When AgCrZrS4 (space group Imma) is calculated with r²SCAN, the phonon free energy at 298 K is -8 meV atom⁻¹, the phonon free energy at 600 K is -131 meV atom⁻¹ and the phonon free energy at 1000 K is -353 meV atom⁻¹.
When CdGaSbS (space group R3m) is calculated with r2SCAN+rVV10, the phonon free energy at 200 K is 1 meV atom⁻¹.
We ran r²SCAN on Sc6Al2N (space group Fm-3m) and found that its phonon free energy at 50 K is 42 meV atom⁻¹, its phonon free energy at 100 K is 40 meV atom⁻¹, its phonon free energy at 200 K is 27 meV atom⁻¹, its phonon free energy at 298 K is 4 meV atom⁻¹, its phonon free energy at 600 K is -107 meV atom⁻¹ and its phonon free energy at 1000 K is -313 meV atom⁻¹.
When Co3Ru (space group P-6m2) is calculated with r²SCAN, the phonon free energy at 298 K is -9 meV atom⁻¹.
We ran r²SCAN on BaF₄ (space group P2₁/m, no. 11) and found that its phonon free energy at 298 K is -8 meV atom⁻¹.
When PSe (space group C2/m) is calculated with r2SCAN+rVV10, the phonon free energy at 298 K is -17 meV atom⁻¹.
When SrGe₃S₄ (space group Pm, no. 6) is calculated with r²SCAN, the phonon free energy at 200 K is 8 meV atom⁻¹.
When Mn₃As (space group Cmcm, no. 63) is calculated with r²SCAN, the phonon free energy at 200 K is 8 meV atom⁻¹.